## KNi2Se2 (I4/mmm), on the lattice of KNi2S2
DFT (PBEsol) results
average nearest-neighbor distance: 2.478 Å
average distance from the Se site to its 4 nearest neighbors: 2.309 Å

## CsUTiTe5 (Pmma), +2.4% biaxial strain in the (001) plane
HSEsol results
magnetic moment per atom: 0.32 Bohr magnetons per atom

## YGaCl6 (R-3), on the lattice of BiGaCl6
DD-r²SCANH results
calculated band-gap energy: 5.56 eV

## ReNCl (P4/nmm)
DFT (PBEsol) results
theoretical density: 8.488 g/cm3
average nearest-neighbor distance: 2.273 Å
length of lattice vector a: 3.380 Å
unit-cell parameter c: 8.073 Å
average distance from the Re site to its 4 nearest neighbors: 2.008 Å

## NaAgMnH6 (F-43m)
rSCAN results
magnetic moment per atom: 0.33 Bohr magnetons per atom

## PICl6 (P-42_1m), at 4 GPa
TASK results
median optical transition energy: 9.775 eV

## Ta3TiCr2Pt2 (I4mm)
hybrid DFT (HSE06) results
ΔEf: -0.24 eV per atom

## MoPtB2 (Pnma)
SevenNet-l3i5 (machine-learned potential) results
G_VRH: 66.58 GPa
Young's modulus (Voigt–Reuss–Hill average): 181.2 GPa
ν_VRH: 0.361
longitudinal sound velocity vl (polycrystalline): 5.100 km/s
polycrystalline shear wave velocity: 2.379 km/s
Debye characteristic temperature from elastic data: 358.2 K

## TlPtF3 (Pm-3m)
BLYP results
ν_VRH: 0.418
longitudinal sound velocity vl (polycrystalline): 3.092 km/s
polycrystalline shear wave velocity: 1.158 km/s
Debye characteristic temperature from elastic data: 149.7 K

## rock salt lanthanum monosulfide, on the lattice of ThS
r²SCAN+rVV10 results
N(E) within ~0.2 eV of EF: 0.493 states/eV per atom

## SrZnSi2O6 (R-3), on the lattice of SrZnC2O6
DFT (PBEsol) results
electron effective mass: 0.42 m₀

## LaTaN2O (Fmmm), started as Fmmm
mBJ results
onset energy of strong light absorption (abs. coeff. 10/μm): 2.308 eV
reflectance at 589 nm: 28.35 %
refractive index at 589 nm: 3.244
imaginary part of the refractive index at 589 nm: 0.314
refractive index at 193 nm: 2.156
imaginary part of the refractive index at 193 nm: 1.096